{"compound": "Mg substituting for Hf at the 180° domain wall on (010) in ferroelectric orthorhombic (Pca2_1) HfO2", "system": "unflipped tetragonal distortion, zero polar-layer shift across the wall, q = -2, defect at x = 0, y = 0, z = 0 of the nonpolar parent cell, areal density 1/(53 Å²) on the wall, wall migration with oxygen remaining in the same tetrahedral hole", "method": "r2SCAN+rVV10", "remark": "not checked against measurements", "barrier for the same area of wall without the defect [eV]": 0.264}
{"compound": "P substituting for Hf at the 180° domain wall on (010) in ferroelectric orthorhombic (Pca2_1) Hf0.5Zr0.5O2", "system": "Pbca-like wall with tetragonal mode reversed and polar layers in registry, layered cation order along c, q = +1, defect at (0, 0, 0) in the nonpolar parent cell, one defect per 53 Å² of wall, wall motion with O passing through the cation plane", "method": "r2SCAN on r2SCAN+rVV10 geometries", "remark": "not checked against measurements", "barrier for the same area of wall without the defect [eV]": 0.774}